Crystal, Symmetry, System, Method, Remark, Work function [eV], measured
Bi2Ga2Sb2Te9, -, "point defect Sn_Sb in a sheet, 1/4 substitution", LDA, -, 5.1, -
ordered Sb2Se1.5Te1.5, Immm, "(100) surface, 8.5 Å thick", r²SCAN+rVV10, doubtful, 4.7, -
CrIrMnSi, -, "(110) thin film, thickness ≈ 8 Å, Nb substituted for the outermost Cr", SOGGA, doubtful, 4.5, -
CSnV2 MAX phase, -, "(11-20) surface, 7.7 Å thick", HSE, -, 4.0, -
CaLa2Mg, P4/mmm, "(110) surface, 5.7 Å thick", MVS, -, 3.1, -
Ca5Ga, P4/mmm, "(101) surface, 10.9 Å thick", r²SCAN, -, 2.8, -
CrRh4, I4/m, "(110) surface, 12.6 Å thick", v2-sregTM, -, 4.6, -
MnSbTi, P4/nmm, "(100) surface, 8.1 Å thick", GGA-PBEsol, -, 4.1, -
chromium disilicide, Fddd, "(010) surface, 9.5 Å thick", r²SCAN, -, 4.6, CrSi2 (P6222): work function 3.9 eV (approximate mid-value of reported values)
CaNiPN, -, "(100) film, about 7 Å thick (on the ordered crystal's own axes)", SCAN+rVV10, -, 3.4, -
NiAs-type palladium monotelluride, -, "(11-20) surface, 10.4 Å thick", r²SCAN, -, 4.7, -
GeRhZr4, I422, "(100) surface, 9.8 Å thick", GGA-PBEsol, -, 3.4, -
MgPdZnZr, F-43m, "(110) surface, 9.2 Å thick", HSE, -, 3.9, -
ordered W0.625Mo0.375, P4/mmm, "(110) surface, 4.4 Å thick", GGA-PBEsol, -, 4.6, -
S3Sc6Se2, C2/m, "(010) surface, 11.0 Å thick", GGA-PBEsol, -, 3.4, -
Sc2Ti2CBi2, -, "(001) film, about 15 Å thick (on the ordered crystal's own axes), with Lu for the outermost Sc", r²SCAN, -, 2.9, -